compound  system  method  remark  ¹⁷⁷Hf A-tensor eigenvalue of smallest magnitude [MHz]  ¹⁷⁷Hf A-tensor eigenvalue of intermediate magnitude [MHz]  largest-magnitude principal value of the ¹⁷⁷Hf hyperfine tensor [MHz]
baddeleyite-type HfO2  scandium-zirconium pair (Sc_{Hf}–Zr_{Hf}), charge 0, spin 1/2, about C1 symmetry, nucleus: Hf with 7 O at 2.03 to 2.21 Å, 2.14 Å from the atom with the most spin  HSE  the isotropic part lacks core polarization  -17.6  -18.7  -20.6